Simulation summary

crystal	symmetry	system	functional	result
tetragonal HfTiAuCu	No. 99	-	HISS	N(E) within ~0.4 eV of EF 0.395 states/eV per atom
triclinic Ti2CrMoC4	No. 2	point defect Ti_Cr (q = 0), calculated in a cell of 32 atoms	HISS	N(E) within ~0.4 eV of EF 0.170 states/eV per atom; degree of spin polarisation around EF -12.07 %; total spin moment ms of the cell 2.488 μ_B; largest on-site spin moment 2.504 μ_B
orthorhombic In4B4P2Sb5As	No. 42	-	DFT (LDA)	N(E) within ~0.4 eV of EF 0.129 states/eV per atom
Ca6Mg5Al	C2/m	Mn substituting for Mg (site 1 of 3), 1 in 10	HISS	N(E) within ~0.4 eV of EF 0.542 states/eV per atom; degree of spin polarisation around EF -0.63 %; total spin moment ms of the cell 4.61 μ_B; largest on-site spin moment 4.968 μ_B
orthorhombic AuAg5In2	No. 55	point defect Cu_Ag (site 3 of 3), on 1 of 20 sublattice sites	DFT-PBEsol	N(E) within ~0.4 eV of EF 0.286 states/eV per atom
tetragonal ScRhCu2	No. 123	-	DFT-PBEsol	N(E) within ~0.4 eV of EF 0.215 states/eV per atom
hexagonal Nb3S4	No. 176	point defect Sn_Nb, on 1 of 12 sublattice sites	GFN1-xTB (tight binding)	N(E) within ~0.4 eV of EF 0.948 states/eV per atom
tetragonal TiNbCN	No. 99	point defect V_Ti (q = 0) (next to 5 C and 1 N), calculated in a cell of 32 atoms	DFT-r2SCAN	N(E) within ~0.4 eV of EF 0.336 states/eV per atom
La3PdAl3Si2	P31m	Sn substituting for Si, 1 in 12	DFT-r2SCAN	N(E) within ~0.4 eV of EF 0.458 states/eV per atom
cubic NiGaSn	No. 216	point defect Ge_Ga, on 1 of 8 sublattice sites	DFT-HSE06	N(E) within ~0.4 eV of EF 0.279 states/eV per atom
monoclinic La3Cu4Zn7	No. 12	point defect V_Zn (q = 0) (next to 3 Cu and 5 Zn), calculated in a cell of 28 atoms	DFT-HSE06	N(E) within ~0.4 eV of EF 0.493 states/eV per atom
MnIrSi2	C2/m	-	r2SCAN+rVV10	N(E) within ~0.4 eV of EF 0.195 states/eV per atom